Simulation summary

Be1 Si4 Te1 (P3m1) was studied in r2SCAN+rVV10, where its incompressibility equals 81 GPa. Within r2SCAN+rVV10, As1 P1 Se2 W1 (P3m1) is found to have a shear modulus G of 26 GPa and an elastic modulus (E) of 65 GPa. Cu1 Pr1 S2 (P2₁/c) was studied in r²SCAN, where its formation enthalpy equals -1.6 eV atom⁻¹. Within r²SCAN, the (2 0 1) facet of Li6 Mg1 Te4 (P4₂/nmc) is found to have a surface energy γ of 0.3 J m-2.